CCSD(T)//ωB97X-D3(BJ) gives dissociative electron attachment to gas-phase AlCl3(PH3) yielding Cl⁻ and AlCl2(PH3) (remark: not checked against measurements) a reaction threshold energy from thermochemistry at 0 K of 1.69 eV.

PBE0-D3(BJ)//ωB97X-D3(BJ) predicts that the gas-phase dissociative ionization e⁻ + MoO2(acac)2 → MoO2(acac) + acac⁺ (rearranged) + 2 e⁻ (acac: acetylacetonato) (remark: not checked against measurements) has a reaction threshold energy from thermochemistry at 0 K of 11.42 eV.